Calculated properties

H-terminated Ge(111), neutral S atom on Ge's site, 1.25 nm² cell / RPBE//r2SCAN+rVV10 (remark: r2SCAN+rVV10 missed its lab check; includes a rearrangement of the surface) / segregation energy from the eighth atomic layer to the second atomic layer (negative if favourable): -0.62 eV / energy change on moving the substituent from the eighth atomic layer to the third (negative if favourable): 0.00 eV / energy of segregation from the 8th to the 4th atomic layer (negative when favoured): 0.01 eV
H-terminated Si(111), neutral Te atom on Si's site, 1.15 nm² cell / rev-vdW-DF2//r2SCAN+rVV10 (remark: r2SCAN+rVV10 missed its lab check; includes a rearrangement of the surface) / segregation energy from the eighth atomic layer to the second atomic layer (negative if favourable): -0.48 eV / energy change on moving the substituent from the eighth atomic layer to the third (negative if favourable): -0.16 eV